Simulation summary

At the r2SCAN level, La4ON2 (I4/mmm, No. 139) (spin-orbit: if heavy) shows a minimum over directions of the phonon-limited resistivity ρ at room temperature (r2SCAN, with SOC correction if any) of 35.14 μΩ·cm, a resistivity along the most resistive direction divided by that along the least resistive (r²SCAN, any spin-orbit correction included) of 1.39, a ρ_ph(77 K) from Ziman's formula (r2SCAN, with any SOC correction) of 5.18 μΩ·cm, a r2SCAN phonon-limited temperature coefficient of resistivity α at room temperature with any correction for spin-orbit coupling of 0.379 % per K, an electron transport relaxation time τ_tr at room temperature (Drude model, r2SCAN, incl. any SOC correction) of 6.4 fs and a ħω_p (r2SCAN, incl. any SOC correction) of 4.44 eV. According to r2SCAN, DyCd2 (P6/mmm, No. 191) has a minimum over directions of the phonon-limited resistivity ρ at room temperature (r2SCAN, with SOC correction if any) of 25.74 μΩ·cm. According to r2SCAN, Ti8C3N4 (I4/mmm, No. 139) (spin-orbit: if heavy) has a minimum over directions of the phonon-limited resistivity ρ at room temperature (r2SCAN, with SOC correction if any) of 22.79 μΩ·cm, a resistivity along the most resistive direction divided by that along the least resistive (r²SCAN, any spin-orbit correction included) of 1.02, a phonon contribution to the electrical resistivity at 77 K (Ziman formula) of 1.13 μΩ·cm, a r2SCAN phonon-limited temperature coefficient of resistivity α at room temperature with any correction for spin-orbit coupling of 0.492 % per K, an electron transport relaxation time τ_tr at room temperature (Drude model, r2SCAN, incl. any SOC correction) of 16.8 fs and a ħω_p (r2SCAN, incl. any SOC correction) of 3.56 eV. According to r2SCAN, ScZr2N3 (P-3m1, No. 164) (spin-orbit: if heavy) has a minimum over directions of the phonon-limited resistivity ρ at room temperature (r2SCAN, with SOC correction if any) of 15.53 μΩ·cm, a resistivity along the most resistive direction divided by that along the least resistive (r²SCAN, any spin-orbit correction included) of 1.37, a phonon contribution to the electrical resistivity at 77 K (Ziman formula) of 1.28 μΩ·cm, a r2SCAN phonon-limited temperature coefficient of resistivity α at room temperature with any correction for spin-orbit coupling of 0.446 % per K, an electron transport relaxation time τ_tr at room temperature (Drude model, r2SCAN, incl. any SOC correction) of 6.6 fs and a ħω_p (r2SCAN, incl. any SOC correction) of 6.61 eV. At the r2SCAN level, Al3Ge (Pm-3m, No. 221) shows a minimum over directions of the phonon-limited resistivity ρ at room temperature (r2SCAN, with SOC correction if any) of 6.30 μΩ·cm. At the r2SCAN level, Nd2Zn2Ga3 (Cmcm) (spin-orbit: if heavy) shows a minimum over directions of the phonon-limited resistivity ρ at room temperature (r2SCAN, with SOC correction if any) of 25.95 μΩ·cm, a resistivity along the most resistive direction divided by that along the least resistive (r²SCAN, any spin-orbit correction included) of 1.83, a ρ_ph(77 K) from Ziman's formula (r2SCAN, with any SOC correction) of 7.23 μΩ·cm, a r2SCAN phonon-limited temperature coefficient of resistivity α at room temperature with any correction for spin-orbit coupling of 0.347 % per K, an electron transport relaxation time τ_tr at room temperature (Drude model, r2SCAN, incl. any SOC correction) of 7.0 fs and a ħω_p (r2SCAN, incl. any SOC correction) of 4.39 eV. At the r2SCAN level, B2 RuGa (Pm-3m) shows a minimum over directions of the phonon-limited resistivity ρ at room temperature (r2SCAN, with SOC correction if any) of 10.50 μΩ·cm. At the r2SCAN level, InTi3N2 (P63/mmc) (spin-orbit: if heavy) shows a minimum over directions of the phonon-limited resistivity ρ at room temperature (r2SCAN, with SOC correction if any) of 74.82 μΩ·cm, a resistivity along the most resistive direction divided by that along the least resistive (r²SCAN, any spin-orbit correction included) of 1.05, a ρ_ph(77 K) from Ziman's formula (r2SCAN, with any SOC correction) of 5.62 μΩ·cm, a r2SCAN phonon-limited temperature coefficient of resistivity α at room temperature with any correction for spin-orbit coupling of 0.448 % per K, an electron transport relaxation time τ_tr at room temperature (Drude model, r2SCAN, incl. any SOC correction) of 8.0 fs and a ħω_p (r2SCAN, incl. any SOC correction) of 2.82 eV. At the r2SCAN level, L12 ScIn3 shows a minimum over directions of the phonon-limited resistivity ρ at room temperature (r2SCAN, with SOC correction if any) of 15.14 μΩ·cm. At the r2SCAN level, LiTi4N5 (I4/m, No. 87) (spin-orbit: if heavy) shows a minimum over directions of the phonon-limited resistivity ρ at room temperature (r2SCAN, with SOC correction if any) of 22.62 μΩ·cm, a resistivity along the most resistive direction divided by that along the least resistive (r²SCAN, any spin-orbit correction included) of 1.55, a ρ_ph(77 K) from Ziman's formula (r2SCAN, with any SOC correction) of 1.80 μΩ·cm, a r2SCAN phonon-limited temperature coefficient of resistivity α at room temperature with any correction for spin-orbit coupling of 0.469 % per K, an electron transport relaxation time τ_tr at room temperature (Drude model, r2SCAN, incl. any SOC correction) of 7.5 fs and a ħω_p (r2SCAN, incl. any SOC correction) of 4.68 eV. According to r2SCAN, ZrTi5C6 (C2/m) has a minimum over directions of the phonon-limited resistivity ρ at room temperature (r2SCAN, with SOC correction if any) of 14.67 μΩ·cm. According to r2SCAN, Ti4CN (P21/c, No. 14) has a minimum over directions of the phonon-limited resistivity ρ at room temperature (r2SCAN, with SOC correction if any) of 25.35 μΩ·cm. According to r2SCAN, Pd2Al (Pnma, No. 62) has a minimum over directions of the phonon-limited resistivity ρ at room temperature (r2SCAN, with SOC correction if any) of 10.13 μΩ·cm. According to r2SCAN, Zr4SiC2 (Cmcm, No. 63) has a minimum over directions of the phonon-limited resistivity ρ at room temperature (r2SCAN, with SOC correction if any) of 34.67 μΩ·cm. At the r2SCAN level, AgZn7 (Fm-3m) shows a minimum over directions of the phonon-limited resistivity ρ at room temperature (r2SCAN, with SOC correction if any) of 7.04 μΩ·cm. According to r2SCAN, ZrZn (Pm-3m) has a minimum over directions of the phonon-limited resistivity ρ at room temperature (r2SCAN, with SOC correction if any) of 28.20 μΩ·cm.